First-principles data

Within rev-vdW-DF2//r2SCAN+rVV10, HfI4 adsorbed on α-quartz SiO2(0001) with 9.7 geminal silanols per nm² (coverage 0.70 per nm², intact) (remark: the same calculation in r2SCAN+rVV10 missed its lab check) is found to have an adsorption energy (negative if bound) of -0.67 eV.

Within optB88-vdW//rev-vdW-DF2, CO2 adsorbed on Al/Ni-terminated NiAl(110) precovered with 4.3 CO per nm² (0.94 nm² cell) (remark: the same calculation in rev-vdW-DF2 missed its lab check on clean surfaces) is found to have an adsorption energy E_ads (negative = bound) of -0.79 eV and a shift in adsorption energy vs. the clean surface (positive if weaker) of -0.05 eV.